Calculated properties

The reaction O-H* + SiH3(NsBu2) → O-SiH2(NsBu2)* + H2 (first ligand exchange; NsBu2 = di-sec-butylamido) on α-cristobalite SiO2(101) with 4.9 single silanols per nm² (1.63 nm² cell) was studied in r2SCAN+rVV10 (remark: not checked against measurements), where its reactant E_ad (negative for exothermic adsorption) equals -0.78 eV, its E_rxn (non-interacting reactants to non-interacting products) equals -1.53 eV, its reaction energy at the best site found, after byproduct desorption and relative to the separated reactants equals -1.64 eV, its net energy change for adsorption plus surface reaction, starting from separated reactants and excluding product desorption equals -1.61 eV and its E_des of the gas-phase product equals 0.07 eV.